First-principles data

Rh15Pt8Sn5 [R-3m]
functional: r2SCAN
E_f: -0.23 eV atom⁻¹

TaWB2 [Amm2]
functional: r2SCAN
E_f: -0.64 eV atom⁻¹

D019 Ti3Ga [P63/mmc]
functional: r2SCAN
E_f: -0.35 eV atom⁻¹

Zn3Ti2O7 [Cmc21]
functional: r2SCAN
E_f: -2.42 eV atom⁻¹